r2SCAN+rVV10 predicts that a surface Zr atom (bonded to 6 O, and to C of the adsorbate; 0.9 Å below the adsorbate-free surface's top heavy atom) beside intact adsorbed GaEt3 on clean (1̄11)-oriented monoclinic ZrO₂ surface (areal coverage of 0.75 per square nanometer) has a shortest Zr-O bond distance of 2.03 Å, a max. Zr-O bond distance of 2.28 Å and a Zr(surface)-C(adsorbate) bond distance of 2.86 Å.